formula; system; theory; remark; Bader charge of C (ground state) [e]; Bader charge of C (with the core hole, counting its charge) [e]; adsorbate's gain of Bader electrons with the core hole (which overstates the charge transfer)
fluorinated monoclinic HfO₂(001) with 7.6 × 10¹⁴ bridging F atoms/cm²; C atom (bonded to 2 H and C, and to Hf of the surface) of intact adsorbed C2H4, coverage 0.95 per nm²; r²SCAN on r²SCAN+rVV10 geometries; "one of several forms of this termination; the surface is metastable, as it has a lower form"; -0.05; -1.28; 0.15